{"compound": "solid Ga2(C4H11OSi)2(CH2SiMe3)4 (C4H11OSi has SMILES C[Si](C)(C)C[O-], CH2SiMe3 has SMILES C[Si](C)(C)[CH2-])", "system": "molecular crystal, space group P1̄, Z = 2 in the primitive cell", "method": "rev-vdW-DF2", "density [g/cm³]": 1.172, "lowest optical phonon wavenumber at Γ [cm-1]": 21}
{"compound": "Cu", "space_group": "#225", "system": "random substitution of copper by rhodium, 2.9 defects per 100 lattice sites", "method": "PBEsol", "density [g/cm³]": 9.45, "volume change from the perfect crystal with as many sites (uncertain by 0.5 points or more) [%]": 0.9}